With PBE0-D3(BJ)//ωB97X-D3(BJ), we obtain for the gas-phase ion-pair formation e⁻ + GeCl2(NMe3) → GeCl(NMe3)⁺ + Cl⁻ + e⁻ (remark: not checked against measurements) a thermochemical threshold Eth(0 K) of 6.63 eV.
Calculations on an O atom (bonded to 1 In, 1 Ga and 2 Zn; 3.97 Å from the defect) at interstitial H (charge +1; as a hydroxyl; nearest metals Ga at 2.5 Å, Zn at 2.5 Å, Zn at 2.5 Å, Zn at 2.6 Å and Zn at 2.9 Å) in amorphous phase of In-Ga-Zn-O with 1:1:4 cation stoichiometry with HSE06 on r²SCAN geometries (remark: such values missed their lab check; a learned potential made the glass) yield a ¹⁷O quadrupolar coupling constant C_Q of -2.54 MHz.
Calculations on the gas-phase reaction Mg(vinyl)Cl → MgCl + vinyl with ωB97M(2)//PBE0-D3(BJ) (remark: not checked against measurements) yield a bond-breaking enthalpy at 298 K of 291.3 kJ mol⁻¹.
With HSE06 on r²SCAN+rVV10 geometries, we obtain for m-HfO₂ (P21/c) with Si on 12.5% of cation sites, arranged so the dopants fill neighbouring cation planes in turn, the planes normal to the polar phase's b axis (variable-cell relaxation to zero stress, Hf₂₈Si₄O₆₄ supercell) (remark: not checked against measurements; the monoclinic phase is strongly distorted) a calculated energy band gap (counting any defect levels) of 5.75 eV.
Calculations on Ir at the Si position in alpha-quartz silicon dioxide (P3₂21) (total magnetization (μB): 1 for q = -2, 2 for q = -3, metastable minimum for q = -2) with r2SCAN (remark: the spin is unsure; an unsure charge correction) yield a ΔQ (-2/-3) of 4.45 amu^½ Å and a maximum atomic displacement between charge states -2 and -3 of 0.40 Å.
Calculations on the gas-phase reaction BMe2(NEtMe) → BMe2 + NEtMe with r²SCAN-D4//PBE0-D3(BJ) (remark: not checked against measurements) yield a bond-breaking enthalpy at 298 K of 473.8 kJ mol⁻¹.
With rev-vdW-DF2//r²SCAN+rVV10, we obtain for the reaction Ru(EtCp)* + H2 → RuH* + EtCpH on AlN(0001), with NH2 on three in four of the top Al atoms and NH3 on the rest, carrying the product of N-H* + Ru(EtCp)2 → N-Ru(EtCp)* + EtCpH (1.00 nm² cell) (remark: not checked against measurements; the polar slab has an unscreened field; the precursor's own reaction is doubtful; the reference surface relaxed to a lower form) a reaction energy before product desorption, relative to the separated reactants of 1.03 eV.
Calculations on monoclinic (P21/c) ZrO2 with Y on 18.8% of the cation sites and compensating vacancies on 4.69% of the O sites (stress-free, one quasi-random Zr26Y6O61 cell) with r²SCAN+rVV10 yield a mean Z* of Y of 3.92 e, a mean Z* of Zr of 5.18 e and a mean Z* of O of -2.59 e.